Computed values

With r2SCAN meta-GGA, we obtain for tetragonal ScRh4Sn6 (I-42m) a mean Bader basin volume (Sc) of 13.3 Å³, a mean Bader basin volume (Rh) of 20.4 Å³ and a mean Bader basin volume (Sn) of 22.2 Å³.